Calculated properties

## AlIr2Ti [I4/mmm]
DFT-r2SCAN results
volume: 14.2 Å³ per atom